According to PBEsol on HSE06 geometries, Co on Si's site in 4H-SiC (P63mc) (4H polytype, charge 0, spin 1/2, on the hexagonal site of Si, about Cs symmetry, nucleus: Si with 4 C at 1.88 to 1.90 Å, 3.08 Å from the atom with the most spin, mean of 2 alike) (remark: may be spin-contaminated; the isotropic part lacks core polarization) has a Si-29 contact hyperfine constant of -4.48 MHz and a ²⁹Si dipolar hyperfine coupling T (A∥ = a_iso + 2T) of 0.08 MHz.
According to HSE, a defect pair of Ga at a substitutional site and Fe at an interstitial site in diamond cubic elemental silicon (Fd-3m) (charge +1, spin 2, about Cs symmetry, nucleus: Si with 4 Si at 2.35 to 2.42 Å and 1 Fe at 2.46 Å, 2.46 Å from the atom with the most spin, mean of 2 alike) (remark: the isotropic part lacks core polarization) has a Si-29 contact hyperfine constant of 2.78 MHz and a ²⁹Si dipolar hyperfine coupling T (A∥ = a_iso + 2T) of 1.07 MHz.
According to HSE, a defect pair of H at an interstitial site and O at an interstitial site in zinc blende SiGe (F-43m) (an ordered alloy, charge 0, spin 1/2, about Cs symmetry, nucleus: Si with 4 Ge at 2.38 to 2.40 Å, 2.38 Å from the atom with the most spin) (remark: this charge is never the stable one; the isotropic part lacks core polarization) has a Si-29 contact hyperfine constant of -28.1 MHz and a ²⁹Si dipolar hyperfine coupling T (A∥ = a_iso + 2T) of -4.83 MHz.
According to PBEsol on HSE06 geometries, C on N's site next to C on Si's site in β-Si3N4 (P63/m) (charge 0, spin 1/2, on the N site with 3 Si at a mean 1.73 Å, about Cs symmetry, nucleus: Si with 3 N at 1.73 to 1.75 Å and 1 C at 1.86 Å, 1.86 Å from the atom with the most spin) (remark: the isotropic part lacks core polarization) has a Si-29 contact hyperfine constant of 34.6 MHz and a ²⁹Si dipolar hyperfine coupling T (A∥ = a_iso + 2T) of -1.47 MHz.